DFT (r2SCAN) predicts that Cd substituting for Si in B20 NiSi (space group P213) (1 in 16) has a substitution energy E_sub of 0.42 eV.
DFT (LDA) predicts that the neutral V_As defect (site 2 of 2) in trigonal Ga3PAsSb (space group P3m1) (36-atom cell, from the pure elements) (remark: doubtful: it includes the strain energy of another functional's geometry) has an E_form of 2.58 eV.
HSE12 gives a (010)-oriented orthorhombic YScGe2 surface (space group Pmc2_1) (16.7 Å film) a workfunction of 3.56 eV.
PET-OMAD-S (machine-learned potential) gives tetragonal Y4HfN5 (space group I4/m) a cell volume per atom of 13.5 Å³/atom.
HSE12 gives chalcopyrite MgSnAs2 (space group I-42d) a cell volume per atom of 27.3 Å³/atom.
SevenNet-l3i5 (machine-learned potential) predicts that the neutral V_In defect (4-fold site) in orthorhombic In3Ga3S8 (space group Imm2) (28-atom cell, from the pure elements) has an E_form of -0.12 eV.
optB88-vdW predicts that orthorhombic MgSc3Pt2 (space group Pmc2_1) has an electronic DOS in a window of about ±0.4 eV centered on the Fermi energy of 0.861 states/eV per atom.
DFT (r2SCAN) predicts that orthorhombic Nb4ZnC2As (space group Amm2) has a cell volume per atom of 14.4 Å³/atom.